DFT results

| Crystal | Symmetry | System | Theory | Formation energy from the elements [eV atom⁻¹] |
|---|---|---|---|---|
| EuZnSbH | P4/nmm | - | DFT-r2SCAN | -0.66 |
| PaNiOs | Imma | - | DFT-r2SCAN | -0.40 |
| Li3Ca3SbP2 | P-62m | - | DFT-PBE | -1.02 |
| Ba3Lu2O6 | Pmmn | - | DFT-r2SCAN | -3.24 |
| NaLiGeF6 | P321 | - | r2SCANh | -2.98 |
| Nb2CrB6 | P6/mmm | treated as non-magnetic | DFT-r2SCAN | -0.56 |
| Cs3HgCd2As3 | P-62m | - | HSEsol | -0.45 |
| Pr2GeCl2 | P-3m1 | - | DFT-PBE | -1.66 |